{"compound": "TiPdIn", "space_group": "P63/mmc", "method": "DFT (PBEsol)", "ρλ along the c-axis [10⁻¹⁶ Ω m²]": 5.159}
{"compound": "SrAgPt2Sn", "space_group": "I-4m2, No. 119", "method": "DFT (r2SCAN)", "ρλ along the c-axis [10⁻¹⁶ Ω m²]": 14.96}
{"compound": "PtZnSi", "space_group": "P4/nmm, No. 129", "method": "DFT (r2SCAN)", "ρλ along the c-axis [10⁻¹⁶ Ω m²]": 13.40}
{"compound": "BaZnCu", "space_group": "P-6m2, No. 187", "system": "on the lattice of BaAuCu", "method": "DFT (PBEsol)", "ρλ along the c-axis [10⁻¹⁶ Ω m²]": 15.43}
{"compound": "IrNiSn4", "space_group": "P4/mmm", "system": "on the lattice of CoNiSn4", "method": "DFT (PBEsol)", "ρλ along the c-axis [10⁻¹⁶ Ω m²]": 19.77}
{"compound": "ScHfN", "space_group": "P-6m2, No. 187", "method": "DFT (r2SCAN)", "ρλ along the c-axis [10⁻¹⁶ Ω m²]": 32.21}
{"compound": "LaTiIr2Ga", "space_group": "I-4m2, No. 119", "method": "DFT (r2SCAN)", "ρλ along the c-axis [10⁻¹⁶ Ω m²]": 27.59}
{"compound": "CaLa", "space_group": "P4/nmm, No. 129", "method": "DFT (PBEsol)", "ρλ along the c-axis [10⁻¹⁶ Ω m²]": 26.23}
{"compound": "HfCo2B2", "space_group": "I4/mmm, No. 139", "method": "DFT (r2SCAN)", "ρλ along the c-axis [10⁻¹⁶ Ω m²]": 6.111}
{"compound": "CaGa2Si2", "space_group": "P-3m1", "method": "DFT (PBEsol)", "remark": "doubtful: two programs disagree under PBEsol", "ρλ along the c-axis [10⁻¹⁶ Ω m²]": 46.48}
{"compound": "AgCu2Sn2", "space_group": "P-6m2, No. 187", "method": "DFT (PBEsol)", "ρλ along the c-axis [10⁻¹⁶ Ω m²]": 11.53}
{"compound": "ordered TiMoGe0.5Si0.5", "space_group": "P4mm, No. 99", "method": "DFT (r2SCAN)", "ρλ along the c-axis [10⁻¹⁶ Ω m²]": 20.03}
{"compound": "SrGaSn3", "space_group": "I4mm, No. 107", "method": "DFT (r2SCAN)", "ρλ along the c-axis [10⁻¹⁶ Ω m²]": 91.58}
{"compound": "BaLaAg2Sb2", "space_group": "P-3m1, No. 164", "method": "DFT (r2SCAN)", "remark": "doubtful", "ρλ along the c-axis [10⁻¹⁶ Ω m²]": 244.7}
{"compound": "YIr3B2", "space_group": "P6/mmm, No. 191", "method": "DFT (r2SCAN)", "ρλ along the c-axis [10⁻¹⁶ Ω m²]": 9.376}
{"compound": "HfMoWC2", "space_group": "R3m, No. 160", "system": "on the lattice of HfTiWC2", "method": "DFT (PBEsol)", "ρλ along the c-axis [10⁻¹⁶ Ω m²]": 7.723}
{"compound": "CaLa2InN", "space_group": "P4/mmm, No. 123", "method": "DFT (PBEsol)", "ρλ along the c-axis [10⁻¹⁶ Ω m²]": 33.86, "Poisson's ratio (Hill)": 0.232, "polycrystalline longitudinal sound velocity [km/s]": 4.597, "shear sound speed (polycrystalline) [km/s]": 2.716, "elastic-constant Debye temperature TD [K]": 305.8}
{"compound": "SrMgCu2", "space_group": "R3m, No. 160", "system": "on the lattice of SrMgZn2", "method": "DFT (PBEsol)", "ρλ along the c-axis [10⁻¹⁶ Ω m²]": 22.19}
{"compound": "KCo2As2", "space_group": "I4/mmm", "method": "DFT (r2SCAN)", "ρλ along the c-axis [10⁻¹⁶ Ω m²]": 117.6}
{"compound": "LaNi2Mg", "space_group": "R-3m, No. 166", "method": "DFT (r2SCAN)", "ρλ along the c-axis [10⁻¹⁶ Ω m²]": 23.79}
{"compound": "Ta2Zr2CN", "space_group": "P3m1", "method": "DFT (r2SCAN)", "ρλ along the c-axis [10⁻¹⁶ Ω m²]": 24.82}
{"compound": "ScPd2Mg2", "space_group": "P-3m1, No. 164", "system": "on the lattice of ScPd2In2", "method": "DFT (r2SCAN)", "ρλ along the c-axis [10⁻¹⁶ Ω m²]": 10.54}
{"compound": "Ba2SrInC", "space_group": "P4/mmm, No. 123", "method": "DFT (r2SCAN)", "ρλ along the c-axis [10⁻¹⁶ Ω m²]": 12.27}
{"compound": "Rh2InSn", "space_group": "P4/mmm, No. 123", "method": "DFT (r2SCAN)", "ρλ along the c-axis [10⁻¹⁶ Ω m²]": 7.063}
{"compound": "SrAu2MgSn", "space_group": "I-4m2, No. 119", "system": "on the lattice of SrAu2ZnSn", "method": "DFT (r2SCAN)", "ρλ along the c-axis [10⁻¹⁶ Ω m²]": 17.10}
{"compound": "Co2HfSi2", "space_group": "I4/mmm, No. 139", "method": "DFT (r2SCAN)", "ρλ along the c-axis [10⁻¹⁶ Ω m²]": 8.517}
{"compound": "Rh3Ge2", "space_group": "P-3m1, No. 164", "method": "DFT (r2SCAN)", "ρλ along the c-axis [10⁻¹⁶ Ω m²]": 14.43}
{"compound": "Al3Au2Zn", "space_group": "P4/mmm, No. 123", "method": "DFT (PBEsol)", "ρλ along the c-axis [10⁻¹⁶ Ω m²]": 31.27}
{"compound": "MgSc2Ir", "space_group": "P4/mmm", "method": "DFT (r2SCAN)", "ρλ along the c-axis [10⁻¹⁶ Ω m²]": 12.54}
{"compound": "Pt4BP", "space_group": "P4/mmm, No. 123", "method": "DFT (PBEsol)", "ρλ along the c-axis [10⁻¹⁶ Ω m²]": 7.659}
{"compound": "Ba2IrAgC", "space_group": "P4/mmm, No. 123", "method": "DFT (r2SCAN)", "ρλ along the c-axis [10⁻¹⁶ Ω m²]": 9.438}
{"compound": "SrCaLa2Cu", "space_group": "P4/mmm", "method": "DFT (r2SCAN)", "ρλ along the c-axis [10⁻¹⁶ Ω m²]": 21.59}